Mg2Cd2ZnTe5 [I-4m2, no. 119], substitutional In impurity at the Cd site, 25% In doping by r²SCAN+D3(BJ) (remark: doubtful: the moment doesn't fit the electron count, so bands are partly filled on this k-mesh) => net spin magnetic moment per cell 0.750 μB, maximum site-projected spin moment 0.186 μB